DFT results

compound, symmetry, case, theory, remark, result
Y2IrRh3Ge4, C222, "Pb substituting for Ge (next to 1 Ge and 4 Rh), 1 in 12", HSE06, -, DOS near E_F (about ±0.4 eV) 0.301 states/eV per atom
Mn3Rb2O4, P-1, "Al on the Mn site (Al(Mn)) (site 2 of 2), 1 in every 12 substituted", HSE06, not the ground state, theoretical largest energy gap near the Fermi level 0.783 eV; theoretical gap between the highest occupied and lowest unoccupied levels 0.385 eV; total magnetic moment per cell 54 Bohr magnetons; largest local spin magnetic moment μ_spin 4.247 Bohr magnetons
AgIrZrSc, F-43m, "neutral Ag vacancy (V(Ag)), cell size N_atoms = 32", r2SCAN, -, DOS near E_F (about ±0.4 eV) 0.706 states/eV per atom
Al5Ag, P3m1, "Cd on the Al site (Cd(Al)) (site 6 of 10), 1 in every 40 substituted", r2SCAN, -, cell parameter a 2.863 Å; unit cell dimension c 27.62 Å; change in average atomic volume 0.914 %
Mg2Sr6N, Fm-3m, "neutral antisite Sr on the Mg sublattice (Sr(Mg)), cell size N_atoms = 36", OFR2, -, DOS near E_F (about ±0.4 eV) 0.950 states/eV per atom
NdP, Fm-3m, -, PBEsol+D3, -, theoretical electronic band gap 0.00 eV
CaRhBi, Pnma, "(100) surface, 7.3 Å film", r2SCAN+SOC, -, work function Φ 3.84 eV
Ge3Te4, -, "film with its surfaces parallel to the (001) planes, thickness ≈ 12 Å, S substituted for the outermost Te", LDA, doubtful, DOS near E_F (about ±0.2 eV) 0.412 states/eV per atom
PtNiCu2Al6, P3m1, "In substituting for Al (site 6 of 6), 1 in 24", r2SCAN+rVV10+SOC, doubtful: it includes the strain energy of another functional's geometry, substitution energy E_sub 0.75 eV
La3Pt3Ni, Imm2, "(100) surface, 6.0 Å film", PBEsol, -, DOS near E_F (about ±0.2 eV) 0.879 states/eV per atom
CaSO4, I41/a, "Sr on the Ca site (Sr(Ca)), 1 in every 8 substituted", r2SCAN+D3(BJ), -, substitution energy E_sub -0.11 eV
VNICl3, -, freestanding sheet, PBEsol+U, -, electron affinity 4.97 eV